crystal, space group, method, result
hexagonal GaMgY, P-62m, r²SCAN, yttrium electric field gradient (Vzz) 6.26 ×10²¹ V/m²; ηQ(Y) 0.89; magnesium electric field gradient (Vzz) -0.33 ×10²¹ V/m²; ηQ(Mg) 0.86; unsigned quadrupole coupling constant (QCC) of Mg 1.60 MHz; highest-frequency Mg NQR line 0.432 MHz
tetragonal Ni14FeNb, P4/mmm, r²SCAN, niobium electric field gradient (Vzz) -2.09 ×10²¹ V/m²; ηQ(Nb) 0.00; unsigned quadrupole coupling constant (QCC) of Nb 16.1 MHz; highest-frequency Nb NQR line 2.69 MHz; iron electric field gradient (Vzz) -0.72 ×10²¹ V/m²; ηQ(Fe) 0.00
C14H19NO4, P-1, r2SCAN+rVV10, nitrogen electric field gradient (Vzz) 6.66 ×10²¹ V/m²; ηQ(N) 0.82; unsigned quadrupole coupling constant (QCC) of N 3.29 MHz; highest-frequency N NQR line 3.14 MHz
tetragonal SnZnIr2, I4/mmm, r²SCAN, zinc electric field gradient (Vzz) -1.91 ×10²¹ V/m²; ηQ(Zn) 0.00; unsigned quadrupole coupling constant (QCC) of Zn 5.65 MHz; highest-frequency Zn NQR line 1.69 MHz; tin electric field gradient (Vzz) -4.62 ×10²¹ V/m²; ηQ(Sn) 0.00
tetragonal Ir5Ru2Mn, I4/mmm, r²SCAN, manganese electric field gradient (Vzz) -0.69 ×10²¹ V/m²; ηQ(Mn) 0.00; unsigned quadrupole coupling constant (QCC) of Mn 5.52 MHz; highest-frequency Mn NQR line 1.66 MHz; ruthenium electric field gradient (Vzz) -0.92 ×10²¹ V/m²; ηQ(Ru) 0.00
Sc5HfZn6, Cmmm, r²SCAN, hafnium electric field gradient (Vzz) 3.26 ×10²¹ V/m²; ηQ(Hf) 0.34; unsigned quadrupole coupling constant (QCC) of Hf 266 MHz; highest-frequency Hf NQR line 56.3 MHz
triclinic C10H8N2OS2, P-1, r2SCAN+rVV10, oxygen electric field gradient (Vzz) -17.1 ×10²¹ V/m²; ηQ(O) 0.13; unsigned quadrupole coupling constant (QCC) of O 10.6 MHz; highest-frequency O NQR line 3.16 MHz
orthorhombic Zn6Ca, Pnma, r²SCAN, calcium electric field gradient (Vzz) -0.58 ×10²¹ V/m²; ηQ(Ca) 0.58; unsigned quadrupole coupling constant (QCC) of Ca 0.569 MHz; highest-frequency Ca NQR line 0.118 MHz
monoclinic V2TiSrO8, C2/c, r²SCAN, strontium electric field gradient (Vzz) -4.80 ×10²¹ V/m²; ηQ(Sr) 0.23; unsigned quadrupole coupling constant (QCC) of Sr 35.4 MHz; highest-frequency Sr NQR line 5.87 MHz; titanium electric field gradient (Vzz) -2.55 ×10²¹ V/m²; ηQ(Ti) 0.52
tetragonal Al7AuSr2, P-4m2, r²SCAN, strontium electric field gradient (Vzz) 1.24 ×10²¹ V/m²; ηQ(Sr) 0.56; unsigned quadrupole coupling constant (QCC) of Sr 9.17 MHz; highest-frequency Sr NQR line 1.49 MHz
rhombohedral Pt4Gd3, R-3, r²SCAN, gadolinium electric field gradient (Vzz) -5.86 ×10²¹ V/m²; ηQ(Gd) 0.51; unsigned quadrupole coupling constant (QCC) of Gd 180 MHz; highest-frequency Gd NQR line 93.8 MHz
hexagonal Sc10Ge3Bi3, P-62m, r²SCAN, germanium electric field gradient (Vzz) 6.98 ×10²¹ V/m²; ηQ(Ge) 0.41; unsigned quadrupole coupling constant (QCC) of Ge 33.1 MHz; highest-frequency Ge NQR line 5.43 MHz; bismuth electric field gradient (Vzz) 25.8 ×10²¹ V/m²; ηQ(Bi) 0.06
NaCuZrS3, Cmcm, r²SCAN, sodium electric field gradient (Vzz) 0.28 ×10²¹ V/m²; ηQ(Na) 0.12; unsigned quadrupole coupling constant (QCC) of Na 0.696 MHz; highest-frequency Na NQR line 0.349 MHz; copper electric field gradient (Vzz) 0.60 ×10²¹ V/m²; ηQ(Cu) 0.67
C12H44Cl12In2N6O4, P-1, r2SCAN+rVV10, indium electric field gradient (Vzz) 1.63 ×10²¹ V/m²; ηQ(In) 0.71; unsigned quadrupole coupling constant (QCC) of In 30.4 MHz; highest-frequency In NQR line 4.85 MHz
trigonal Ni2BiTe3, P-3m1, r2SCAN+rVV10, bismuth electric field gradient (Vzz) 25.8 ×10²¹ V/m²; ηQ(Bi) 0.00; unsigned quadrupole coupling constant (QCC) of Bi 263 MHz; highest-frequency Bi NQR line 43.9 MHz; tellurium electric field gradient (Vzz) -5.66 ×10²¹ V/m²; ηQ(Te) 0.81
Ca6AuN3Br2, P-3m1, r²SCAN, bromine electric field gradient (Vzz) 10.3 ×10²¹ V/m²; ηQ(Br) 0.00; unsigned quadrupole coupling constant (QCC) of Br 77.2 MHz; highest-frequency Br NQR line 38.6 MHz
orthorhombic PtFr2P2, Cmcm, r2SCAN+rVV10, phosphorus electric field gradient (Vzz) 4.31 ×10²¹ V/m²; ηQ(P) 0.55
TiPdZn, I4mm, r²SCAN, titanium electric field gradient (Vzz) 1.26 ×10²¹ V/m²; ηQ(Ti) 0.00; unsigned quadrupole coupling constant (QCC) of Ti 7.55 MHz; highest-frequency Ti NQR line 1.62 MHz; palladium electric field gradient (Vzz) -0.55 ×10²¹ V/m²; ηQ(Pd) 0.00
monoclinic GaAu6AgSr2, C2/m, r²SCAN, gallium electric field gradient (Vzz) -6.20 ×10²¹ V/m²; ηQ(Ga) 0.21; unsigned quadrupole coupling constant (QCC) of Ga 25.6 MHz; highest-frequency Ga NQR line 12.9 MHz
PdRuO4, P21/c, r²SCAN, ruthenium electric field gradient (Vzz) 12.2 ×10²¹ V/m²; ηQ(Ru) 0.78; unsigned quadrupole coupling constant (QCC) of Ru 136 MHz; highest-frequency Ru NQR line 37.2 MHz
hexagonal Ru3Mg3Ge2Si, P-62m, r²SCAN, silicon electric field gradient (Vzz) -1.06 ×10²¹ V/m²; ηQ(Si) 0.00
Na3Y2CrO6, C2/m, r2SCAN+U, yttrium electric field gradient (Vzz) 8.79 ×10²¹ V/m²; ηQ(Y) 0.07; chromium electric field gradient (Vzz) -0.44 ×10²¹ V/m²; ηQ(Cr) 0.09; unsigned quadrupole coupling constant (QCC) of Cr 1.61 MHz; highest-frequency Cr NQR line 0.806 MHz
tetragonal Ac2ONI, I-4m2, r2SCAN+rVV10, nitrogen electric field gradient (Vzz) 0.45 ×10²¹ V/m²; ηQ(N) 0.00; unsigned quadrupole coupling constant (QCC) of N 0.223 MHz; highest-frequency N NQR line 0.167 MHz; iodine electric field gradient (Vzz) -4.28 ×10²¹ V/m²; ηQ(I) 0.00
La2SnBi, Cmcm, r2SCAN+rVV10, tin electric field gradient (Vzz) -19.6 ×10²¹ V/m²; ηQ(Sn) 0.08; bismuth electric field gradient (Vzz) -5.83 ×10²¹ V/m²; ηQ(Bi) 0.20; unsigned quadrupole coupling constant (QCC) of Bi 59.5 MHz; highest-frequency Bi NQR line 9.88 MHz